[hybrid DFT (HSE06)] wurtzite GaN (P63mc), Ca on Ga's site next to a vacancy of N, net spin 0 μB at charge +2 and 1 μB at charge +1 (remark: such values missed their lab check): reorganisation energy λ for q = +2, starting at the q = +1 equilibrium geometry = 0.82 eV, Huang–Rhys factor in charge state +2, starting from the geometry of charge state +1 = 37, effective harmonic phonon energy of the q = +2 potential energy curve in the +2/+1 configuration coordinate diagram = 19 meV, reorganisation energy λ for q = +1, starting at the q = +2 equilibrium geometry = 0.91 eV, Huang–Rhys factor in charge state +1, starting from the geometry of charge state +2 = 38, effective harmonic phonon energy of the q = +1 potential energy curve in the +2/+1 configuration coordinate diagram = 21 meV
[harmonic transition-state theory on optB88-vdW//rev-vdW-DF2] the reaction CH3I* → CH3* + I* on Co(0001) (remark: the same calculation in rev-vdW-DF2 missed its lab check on barriers): base-10 logarithm of the forward reaction rate constant in s⁻¹ at 200 °C = 10.6, base-10 logarithm of the forward reaction rate constant in s⁻¹ at 300 °C = 11.2, base-10 logarithm of the forward reaction rate constant in s⁻¹ at 400 °C = 11.7, lg(k_rev/s⁻¹) at 300 °C, site-normalised, unit coverages = -1.7, log10 of the reactive uptake coefficient per gas-surface collision at T = 300 °C = 0.0
[transition-state theory on optB88-vdW//r2SCAN+rVV10] amino-functionalized HfO2(001) (monoclinic phase, μ-NH2 coverage 3.8/nm², μ-OH coverage 3.8/nm²), reaction SiMe3(NMe2) → SiMe3* + NMe2* (SiMe3(NMe2) = (dimethylamino)trimethylsilane), 1.06 nm² cell, gas at 10 Pa (remark: r2SCAN+rVV10 missed its lab check on sticking probabilities; the product can fall back, so it assumes a further step that takes 1 s; the slab has a lower form; with estimated vibrations): log10 of the site-normalized net reaction rate in s⁻¹ at 150 °C, with competing channels neglected = -18.2, log10 of the site-normalized net reaction rate in s⁻¹ at 250 °C, with competing channels neglected = -17.7, log10 of the site-normalized net reaction rate in s⁻¹ at 350 °C, with competing channels neglected = -17.4, log10 of the site-normalized net reaction rate in s⁻¹ at 450 °C, with competing channels neglected = -17.1
[PW6B95-D3(BJ)//ωB97X-D3(BJ)] gas-phase reaction between MoOCl3 and HCl yielding the addition product Mo(OH)Cl4 (remark: not checked against measurements): H(TS) − H(separated reactants) at 298 K on the doublet (S = 1/2) surface = 46.9 kJ/mol
[LAK on r2SCAN geometries] amorphous In-Ga-Zn-O (In:Ga:Zn = 4:1:1), Zn atom (neighbours O at 1.93, 1.98, 2.01 and 2.08 Å; H at 1.70 Å; nearest metal In at 2.92 Å; 1.7 Å from the defect) at interstitial H (charge 0; as H on metal; nearest metals Zn at 1.7 Å, In at 2.5 Å, In at 2.7 Å, Zn at 2.9 Å and In at 3.1 Å) (remark: a learned potential made the glass; the structure isn't a minimum in HSE06; this form is never the stable one in HSE06): s-orbital spin population in the atom's PAW sphere = -0.013 electrons, on-site p spin magnetisation within the PAW radius = -0.004 electrons, d component of the site-projected spin magnetisation (PAW sphere) = 0.078 electrons
[rev-vdW-DF2] trigonal triniobium octachloride (Nb3Cl8) (P-3m1) (remark: not checked against measurements; open d shells are described poorly without a U): ΔHf(298 K) from Nb(s) and Cl2(g, 1 bar), harmonic approximation = -1.474 eV per atom
[binary-encounter-Bethe (BEB) theory on Hartree-Fock orbitals with an ωB97M-V threshold] gaseous MgBr, name: magnesium monobromide (remark: not checked against measurements): total EI cross section (8 eV) = 0.110 Å², total EI cross section (10 eV) = 0.648 Å², total EI cross section (12 eV) = 1.54 Å², total EI cross section (15 eV) = 3.27 Å², total EI cross section (20 eV) = 5.28 Å², total EI cross section (30 eV) = 7.15 Å²
[LAK + Boltzmann transport with a constant mean free path] tetragonal LaIrGe (I4_1md), r2SCAN structure (remark: the same calculation in r2SCAN missed its lab check): ordinary Hall effect (OHE) coefficient in a weak a-axis magnetic field at 295 K (negative for electrons) = 4.89 ×10⁻¹⁰ m³/C, ordinary part of the weak-field Hall coefficient at 295 K for H//c (RH < 0 if electron-like) = -0.472 ×10⁻¹⁰ m³/C, 295 K ordinary Hall coeff. (low field, avg. over directions, − for electrons, + for holes) = 3.10 ×10⁻¹⁰ m³/C